Relaxed structures from a DFT study of these cases:
- H2 adsorbed on a full inhibitor layer of trimethoxy(phenyl)silane (bound by SiPh(OMe)3 → SiC9H13O3* + ½ H2; 1.3 per nm²) on bare W(110)
- the reaction C9H13O3Si* + H2 → SiPh(OMe)3 + H* at a full inhibitor layer of trimethoxy(phenyl)silane (bound by SiPh(OMe)3 → SiC9H13O3* + ½ H2; 1.3 per nm²) on bare W(110)

They can include metastable forms and reference structures, such as a clean host or a free molecule. Learned potentials proposed many of the starting structures, and made any amorphous part.

A slab (C18H28O6Si2W84), relaxed in r2SCAN+rVV10 with the first 42 atoms held:
138
Lattice="12.9382 0 0 -5.9863 11.47 0 0 0 27.5" pbc="T T F"
W 3.862 0.273 6
W 11.586 0.819 6
W 6.373 1.365 6
W 1.159 1.912 6
W 8.883 2.458 6
W 3.669 3.004 6
W -1.545 3.55 6
W 6.179 4.096 6
W 0.965 4.643 6
W 8.69 5.189 6
W 3.476 5.735 6
W -1.738 6.281 6
W 5.986 6.827 6
W 0.772 7.374 6
W 8.497 7.92 6
W 3.283 8.466 6
W -1.931 9.012 6
W 5.793 9.558 6
W 0.579 10.104 6
W -4.635 10.651 6
W 3.09 11.197 6
W 0 0 8.235
W 7.724 0.546 8.235
W 2.51 1.092 8.235
W 10.235 1.639 8.235
W 5.021 2.185 8.235
W -0.193 2.731 8.235
W 7.531 3.277 8.235
W 2.317 3.823 8.235
W 10.042 4.37 8.235
W 4.828 4.916 8.235
W -0.386 5.462 8.235
W 7.338 6.008 8.235
W 2.124 6.554 8.235
W -3.09 7.101 8.235
W 4.635 7.647 8.235
W -0.579 8.193 8.235
W 7.145 8.739 8.235
W 1.931 9.285 8.235
W -3.283 9.832 8.235
W 4.441 10.378 8.235
W -0.772 10.924 8.235
W 3.876 0.267 10.434
W -1.555 3.524 10.437
W -1.725 6.249 10.449
W 11.592 0.823 10.478
W 6.377 1.394 10.485
W 1.157 1.896 10.462
W 8.884 2.475 10.496
W 3.67 2.999 10.473
W 6.177 4.122 10.493
W 0.965 4.64 10.477
W 8.682 5.207 10.511
W 3.464 5.718 10.501
W 5.968 6.839 10.456
W 0.78 7.382 10.473
W 8.481 7.924 10.48
W 3.273 8.458 10.473
W -1.937 8.994 10.476
W 5.791 9.573 10.457
W 0.581 10.109 10.459
W -4.622 10.656 10.486
W 3.093 11.213 10.47
W 7.697 0.527 12.611
W 5.012 2.205 12.603
W -0.355 5.46 12.561
W 4.62 7.659 12.565
W -0.521 8.225 12.62
W 1.937 9.323 12.634
W 4.445 10.357 12.612
W -0.785 10.915 12.591
W 2.513 1.08 12.676
W 10.198 1.595 12.72
W -0.195 2.726 12.662
W 10.029 4.329 12.693
W 4.817 4.959 12.725
W 7.252 6.018 12.731
W 2.117 6.582 12.75
W -2.933 7.044 12.701
W 7.217 8.731 12.695
W -3.288 9.858 12.656
W 6.913 11.411 12.713
W 7.463 3.261 12.759
W 2.331 3.828 12.75
C -3.994 8.37 14.189
C 0.695 1.095 14.355
C 9.421 5.681 14.397
C 7.735 7.507 14.552
C 8.015 6.064 14.73
C 2.102 1.031 14.801
C -0.029 2.314 14.773
C 2.847 2.266 14.824
C 0.704 3.549 14.789
C -2.73 7.972 14.808
O 9.88 1.603 14.863
Si 9.509 3.291 14.879
C 2.167 3.565 14.911
C -2.495 6.575 14.902
O 7.805 3.252 14.954
O 2.083 6.418 15.02
H -1.979 8.685 15.144
H 3.874 2.236 15.195
H 0.182 4.435 15.165
H -1.527 6.21 15.249
H 2.485 0.156 15.313
H -0.938 2.238 15.35
H 4.94 7.285 15.326
H 7.023 7.924 15.267
O 4.5 5.25 15.357
H 7.518 5.538 15.539
Si 2.88 5.056 15.602
H 0.603 7.718 15.62
H 2.243 8.398 15.583
H 11.028 0.131 15.724
H 6.781 1.654 15.781
C 1.651 7.517 15.846
H 3.278 11.344 15.789
C 10.062 0.617 15.882
C 6.984 2.709 15.989
H 6.047 3.268 15.996
C 4.995 6.435 16.017
H 7.299 10.345 16.186
H 6.026 6.264 16.306
O 10.054 3.519 16.417
H 10.032 1.106 16.856
H 7.497 2.814 16.948
H 4.412 6.647 16.915
H 1.788 7.26 16.896
H 7.329 10.039 16.867
H 9.101 5.271 17.047
O 2.71 5.132 17.239
C 9.913 4.593 17.323
H -2.099 5.172 17.371
H 1.359 3.577 17.561
H 0.696 5.212 17.766
C 1.585 4.587 17.913
H 9.711 4.179 18.314
H 1.814 4.554 18.978

A slab (C18H28O6Si2W84), relaxed in r2SCAN+rVV10 with the first 42 atoms held:
138
Lattice="12.9382 0 0 -5.9863 11.47 0 0 0 27.5" pbc="T T F"
W 3.862 0.273 6
W 11.586 0.819 6
W 6.373 1.365 6
W 1.159 1.912 6
W 8.883 2.458 6
W 3.669 3.004 6
W -1.545 3.55 6
W 6.179 4.096 6
W 0.965 4.643 6
W 8.69 5.189 6
W 3.476 5.735 6
W -1.738 6.281 6
W 5.986 6.827 6
W 0.772 7.374 6
W 8.497 7.92 6
W 3.283 8.466 6
W -1.931 9.012 6
W 5.793 9.558 6
W 0.579 10.104 6
W -4.635 10.651 6
W 3.09 11.197 6
W 0 0 8.235
W 7.724 0.546 8.235
W 2.51 1.092 8.235
W 10.235 1.639 8.235
W 5.021 2.185 8.235
W -0.193 2.731 8.235
W 7.531 3.277 8.235
W 2.317 3.823 8.235
W 10.042 4.37 8.235
W 4.828 4.916 8.235
W -0.386 5.462 8.235
W 7.338 6.008 8.235
W 2.124 6.554 8.235
W -3.09 7.101 8.235
W 4.635 7.647 8.235
W -0.579 8.193 8.235
W 7.145 8.739 8.235
W 1.931 9.285 8.235
W -3.283 9.832 8.235
W 4.441 10.378 8.235
W -0.772 10.924 8.235
W 3.876 0.267 10.434
W -1.555 3.524 10.436
W -1.725 6.249 10.45
W 11.592 0.823 10.478
W 6.377 1.394 10.485
W 1.157 1.896 10.462
W 8.884 2.475 10.496
W 3.671 2.999 10.473
W 6.177 4.122 10.493
W 0.965 4.641 10.477
W 8.682 5.207 10.51
W 3.463 5.718 10.501
W 5.968 6.839 10.456
W 0.78 7.382 10.473
W 8.481 7.924 10.48
W 3.273 8.457 10.472
W -1.937 8.994 10.477
W 5.791 9.573 10.456
W 0.581 10.109 10.459
W -4.622 10.656 10.486
W 3.093 11.214 10.47
W 7.697 0.527 12.611
W 5.012 2.205 12.602
W -0.355 5.459 12.561
W 4.62 7.659 12.565
W -0.521 8.224 12.62
W 1.938 9.323 12.633
W 4.445 10.357 12.611
W -0.785 10.915 12.591
W 2.513 1.08 12.675
W 10.198 1.596 12.72
W -0.195 2.726 12.662
W 10.029 4.329 12.694
W 4.817 4.96 12.725
W 7.251 6.019 12.731
W -2.933 7.044 12.701
W 7.216 8.732 12.696
W -3.288 9.858 12.656
W 6.912 11.411 12.714
W 7.463 3.261 12.759
W 2.331 3.827 12.751
W 2.117 6.582 12.75
C -3.992 8.371 14.19
C 0.693 1.095 14.354
C 9.42 5.681 14.398
C 7.736 7.509 14.553
C 8.014 6.065 14.73
C 2.1 1.03 14.798
C -0.03 2.316 14.772
C 2.846 2.266 14.82
C 0.703 3.551 14.789
C -2.729 7.97 14.809
O 9.881 1.603 14.864
Si 9.509 3.291 14.879
C 2.166 3.565 14.911
C -2.495 6.573 14.903
O 7.805 3.252 14.954
O 2.083 6.416 15.02
H -1.976 8.682 15.144
H 3.874 2.236 15.191
H 0.181 4.436 15.165
H -1.528 6.206 15.249
H 2.484 0.156 15.311
H -0.94 2.243 15.348
H 4.938 7.284 15.322
H 7.023 7.927 15.268
O 4.499 5.249 15.356
H 7.515 5.538 15.537
Si 2.879 5.055 15.604
H 0.586 7.699 15.616
H 2.218 8.397 15.588
H 11.05 0.144 15.72
H 6.792 1.649 15.785
C 1.636 7.508 15.847
H 3.303 11.339 15.795
C 10.079 0.62 15.883
C 6.985 2.706 15.989
H 6.043 3.257 15.991
C 4.993 6.435 16.015
H 6.022 6.265 16.307
O 10.055 3.521 16.417
H 10.052 1.11 16.856
H 7.495 2.82 16.949
H 4.407 6.65 16.911
H 1.77 7.25 16.897
H 9.087 5.266 17.043
H 0.451 0.761 17.193
O 2.711 5.131 17.24
C 9.901 4.593 17.323
H -2.115 5.178 17.379
H 1.375 3.562 17.561
H 0.702 5.19 17.793
H 0.364 0.666 17.926
C 1.597 4.57 17.922
H 9.695 4.177 18.313
H 1.84 4.526 18.983

A slab (C18H26O6Si2W84), relaxed in r2SCAN+rVV10 with the first 42 atoms held:
136
Lattice="12.9382 0 0 -5.9863 11.47 0 0 0 27.5" pbc="T T F"
W 3.862 0.273 6
W 11.586 0.819 6
W 6.373 1.365 6
W 1.159 1.912 6
W 8.883 2.458 6
W 3.669 3.004 6
W -1.545 3.55 6
W 6.179 4.096 6
W 0.965 4.643 6
W 8.69 5.189 6
W 3.476 5.735 6
W -1.738 6.281 6
W 5.986 6.827 6
W 0.772 7.374 6
W 8.497 7.92 6
W 3.283 8.466 6
W -1.931 9.012 6
W 5.793 9.558 6
W 0.579 10.104 6
W -4.635 10.651 6
W 3.09 11.197 6
W 0 0 8.235
W 7.724 0.546 8.235
W 2.51 1.092 8.235
W 10.235 1.639 8.235
W 5.021 2.185 8.235
W -0.193 2.731 8.235
W 7.531 3.277 8.235
W 2.317 3.823 8.235
W 10.042 4.37 8.235
W 4.828 4.916 8.235
W -0.386 5.462 8.235
W 7.338 6.008 8.235
W 2.124 6.554 8.235
W -3.09 7.101 8.235
W 4.635 7.647 8.235
W -0.579 8.193 8.235
W 7.145 8.739 8.235
W 1.931 9.285 8.235
W -3.283 9.832 8.235
W 4.441 10.378 8.235
W -0.772 10.924 8.235
W 3.876 0.267 10.434
W -1.555 3.524 10.437
W -1.725 6.249 10.45
W 11.592 0.823 10.478
W 6.377 1.394 10.485
W 1.157 1.896 10.462
W 8.884 2.475 10.496
W 3.67 2.999 10.472
W 6.177 4.123 10.493
W 0.965 4.64 10.478
W 8.682 5.207 10.511
W 3.464 5.718 10.501
W 5.968 6.84 10.456
W 0.78 7.382 10.473
W 8.481 7.924 10.48
W 3.273 8.457 10.473
W -1.937 8.994 10.477
W 5.791 9.573 10.456
W 0.581 10.109 10.459
W -4.622 10.656 10.486
W 3.093 11.214 10.47
W 7.697 0.528 12.611
W 5.012 2.205 12.602
W -0.355 5.46 12.561
W 4.62 7.659 12.565
W -0.521 8.225 12.62
W 1.938 9.323 12.633
W 4.445 10.358 12.611
W -0.785 10.915 12.592
W 2.513 1.08 12.675
W 10.199 1.595 12.721
W -0.195 2.726 12.662
W 10.029 4.329 12.694
W 4.819 4.959 12.72
W 7.251 6.018 12.731
W -2.933 7.044 12.701
W 7.217 8.731 12.696
W -3.288 9.858 12.656
W 6.912 11.412 12.714
W 7.462 3.261 12.759
W 2.332 3.828 12.751
W 2.118 6.582 12.751
C -3.993 8.371 14.19
C 0.693 1.096 14.355
C 9.419 5.681 14.398
C 7.735 7.51 14.553
C 8.013 6.065 14.73
C 2.1 1.031 14.8
C -0.029 2.317 14.773
C 2.846 2.267 14.822
C 0.704 3.551 14.789
C -2.729 7.971 14.808
O 9.881 1.604 14.864
Si 9.508 3.293 14.879
C 2.167 3.566 14.912
C -2.496 6.574 14.903
O 7.805 3.252 14.954
O 2.082 6.417 15.022
H -1.976 8.683 15.143
H 3.873 2.237 15.192
H 0.182 4.437 15.164
H -1.528 6.207 15.248
H 2.483 0.157 15.312
H -0.939 2.242 15.349
H 4.947 7.28 15.337
H 7.022 7.927 15.268
O 4.499 5.248 15.374
H 7.513 5.54 15.538
Si 2.878 5.056 15.609
H 0.594 7.707 15.623
H 2.229 8.399 15.579
H 11.034 0.136 15.724
H 6.778 1.656 15.781
C 1.645 7.515 15.846
H 3.285 11.345 15.794
C 10.067 0.62 15.884
C 6.982 2.71 15.989
H 6.046 3.271 15.996
C 4.995 6.433 16.033
H 6.023 6.259 16.328
O 10.051 3.521 16.419
H 10.039 1.111 16.857
H 7.496 2.814 16.948
H 4.406 6.652 16.926
H 1.786 7.261 16.897
H 9.08 5.261 17.05
O 2.701 5.133 17.245
C 9.901 4.595 17.323
H -2.119 5.185 17.367
H 1.346 3.583 17.572
H 0.682 5.221 17.756
C 1.57 4.596 17.916
H 9.708 4.18 18.316
H 1.791 4.573 18.983

A slab (C18H26O6Si2W84), relaxed in r2SCAN+rVV10 with the first 42 atoms held:
136
Lattice="12.9382 0 0 -5.9863 11.47 0 0 0 27.5" pbc="T T F"
W 3.862 0.273 6
W 11.586 0.819 6
W 6.373 1.365 6
W 1.159 1.912 6
W 8.883 2.458 6
W 3.669 3.004 6
W -1.545 3.55 6
W 6.179 4.096 6
W 0.965 4.643 6
W 8.69 5.189 6
W 3.476 5.735 6
W -1.738 6.281 6
W 5.986 6.827 6
W 0.772 7.374 6
W 8.497 7.92 6
W 3.283 8.466 6
W -1.931 9.012 6
W 5.793 9.558 6
W 0.579 10.104 6
W -4.635 10.651 6
W 3.09 11.197 6
W 0 0 8.235
W 7.724 0.546 8.235
W 2.51 1.092 8.235
W 10.235 1.639 8.235
W 5.021 2.185 8.235
W -0.193 2.731 8.235
W 7.531 3.277 8.235
W 2.317 3.823 8.235
W 10.042 4.37 8.235
W 4.828 4.916 8.235
W -0.386 5.462 8.235
W 7.338 6.008 8.235
W 2.124 6.554 8.235
W -3.09 7.101 8.235
W 4.635 7.647 8.235
W -0.579 8.193 8.235
W 7.145 8.739 8.235
W 1.931 9.285 8.235
W -3.283 9.832 8.235
W 4.441 10.378 8.235
W -0.772 10.924 8.235
W 3.876 0.267 10.434
W -1.555 3.524 10.437
W -1.725 6.249 10.449
W 11.592 0.823 10.478
W 6.377 1.394 10.485
W 1.156 1.896 10.462
W 8.883 2.475 10.496
W 3.671 2.999 10.473
W 6.177 4.122 10.494
W 0.965 4.64 10.477
W 8.682 5.207 10.511
W 3.464 5.718 10.502
W 5.968 6.839 10.456
W 0.78 7.382 10.473
W 8.481 7.924 10.48
W 3.273 8.457 10.473
W -1.936 8.994 10.476
W 5.791 9.573 10.456
W 0.581 10.109 10.459
W -4.622 10.656 10.485
W 3.093 11.213 10.47
W 7.697 0.527 12.612
W 5.012 2.204 12.603
W -0.355 5.46 12.561
W 4.62 7.66 12.564
W -0.521 8.225 12.621
W 1.937 9.323 12.633
W 4.445 10.357 12.611
W -0.785 10.915 12.591
W 2.513 1.08 12.675
W 10.198 1.595 12.72
W -0.195 2.726 12.662
W 10.029 4.329 12.694
W 4.817 4.96 12.727
W 7.252 6.019 12.732
W 2.117 6.581 12.749
W -2.933 7.044 12.7
W 7.217 8.731 12.696
W -3.288 9.858 12.655
W 6.912 11.411 12.714
W 7.463 3.261 12.759
W 2.331 3.827 12.75
C -3.99 8.372 14.189
C 0.693 1.093 14.354
C 9.423 5.681 14.398
C 7.739 7.51 14.554
C 8.017 6.066 14.731
C 2.099 1.028 14.799
C -0.029 2.313 14.773
C 2.846 2.262 14.822
C 0.703 3.548 14.79
C -2.725 7.971 14.806
O 9.877 1.599 14.863
Si 9.509 3.289 14.879
C 2.167 3.561 14.911
C -2.491 6.574 14.9
O 7.806 3.252 14.955
O 2.083 6.414 15.02
H -1.972 8.683 15.14
H 3.874 2.231 15.192
H 0.183 4.433 15.166
H -1.523 6.207 15.244
H 2.482 0.152 15.31
H -0.938 2.239 15.35
O 4.502 5.248 15.345
H 4.949 7.28 15.311
H 7.027 7.928 15.27
H 7.521 5.54 15.541
Si 2.882 5.052 15.598
H 0.586 7.691 15.627
H 2.215 8.395 15.584
H 11.061 0.157 15.727
H 6.788 1.652 15.788
C 1.638 7.505 15.849
H 3.318 11.326 15.788
C 10.082 0.618 15.882
C 6.986 2.709 15.991
H 6.046 3.264 15.996
C 4.998 6.433 16.005
H 6.026 6.259 16.301
O 10.054 3.516 16.418
H 10.038 1.107 16.856
H 4.409 6.65 16.898
H 1.782 7.249 16.899
H 7.499 2.822 16.95
H 9.094 5.261 17.053
O 2.723 5.127 17.236
C 9.917 4.594 17.319
H -2.101 5.184 17.35
H 1.397 3.553 17.565
H 0.714 5.178 17.787
C 1.613 4.564 17.92
H 9.735 4.184 18.316
H 1.854 4.528 18.982

A slab (C9H14O3SiW84), relaxed in r2SCAN+rVV10 with the first 42 atoms held:
111
Lattice="12.9382 0 0 -5.9863 11.47 0 0 0 27.5" pbc="T T F"
W 3.862 0.273 6
W 11.586 0.819 6
W 6.373 1.366 6
W 1.159 1.912 6
W 8.883 2.458 6
W 3.669 3.004 6
W -1.545 3.55 6
W 6.18 4.096 6
W 0.966 4.643 6
W 8.69 5.189 6
W 3.476 5.735 6
W -1.738 6.281 6
W 5.986 6.827 6
W 0.772 7.374 6
W 8.497 7.92 6
W 3.283 8.466 6
W -1.931 9.012 6
W 5.793 9.558 6
W 0.579 10.104 6
W -4.635 10.651 6
W 3.09 11.197 6
W 0 0 8.235
W 7.724 0.546 8.235
W 2.51 1.092 8.235
W 10.235 1.639 8.235
W 5.021 2.185 8.235
W -0.193 2.731 8.235
W 7.531 3.277 8.235
W 2.317 3.823 8.235
W 10.042 4.37 8.235
W 4.828 4.916 8.235
W -0.386 5.462 8.235
W 7.338 6.008 8.235
W 2.124 6.554 8.235
W -3.09 7.1 8.235
W 4.635 7.647 8.235
W -0.579 8.193 8.235
W 7.145 8.739 8.235
W 1.931 9.285 8.235
W -3.283 9.832 8.235
W 4.442 10.378 8.235
W -0.772 10.924 8.235
W 3.862 0.269 10.464
W 11.589 0.817 10.476
W 6.38 1.379 10.476
W 1.162 1.907 10.472
W 8.895 2.474 10.51
W 3.665 3.002 10.472
W -1.539 3.52 10.459
W 6.185 4.105 10.479
W 0.969 4.643 10.466
W 8.687 5.198 10.514
W 3.47 5.732 10.465
W -1.735 6.252 10.451
W 5.971 6.837 10.45
W 0.772 7.381 10.472
W 8.477 7.917 10.489
W 3.278 8.466 10.463
W -1.944 8.999 10.488
W 5.785 9.565 10.458
W 0.575 10.104 10.461
W -4.629 10.65 10.482
W 3.095 11.207 10.478
W 0.024 0.023 12.633
W 7.698 0.509 12.601
W 2.499 1.097 12.645
W 4.997 2.188 12.619
W -0.171 2.756 12.61
W 2.325 3.821 12.642
W 4.796 4.917 12.637
W -0.345 5.453 12.59
W 2.123 6.554 12.64
W 4.607 7.629 12.591
W -0.525 8.219 12.622
W 1.946 9.301 12.641
W 4.449 10.329 12.61
W -0.804 10.924 12.636
W 10.057 4.345 12.729
W 7.216 5.988 12.731
W -2.956 7.064 12.724
W 7.192 8.714 12.686
W -3.33 9.888 12.681
W 10.208 1.618 12.777
W 7.472 3.233 12.757
H 11.343 0.101 13.71
C -4.103 8.368 14.188
C 9.342 5.703 14.404
C 7.626 7.492 14.547
C 7.925 6.061 14.744
C -2.853 8.002 14.844
O 7.798 3.201 14.908
Si 9.507 3.37 14.939
C -2.591 6.614 14.934
O 9.994 1.715 14.951
H 6.876 7.886 15.241
H -2.128 8.73 15.199
H -1.634 6.257 15.309
H 8.499 0.445 15.642
H 7.417 5.569 15.569
H 6.387 2.025 15.842
H 4.177 11.309 15.763
C 9.534 0.723 15.873
H 6.075 3.775 15.878
C 6.847 3.008 15.962
O 9.91 3.64 16.502
H 9.614 1.127 16.883
H 7.36 3.076 16.923
H 9.032 5.445 17.088
C 9.799 4.73 17.392
H -2.184 5.255 17.465
H 9.545 4.335 18.378
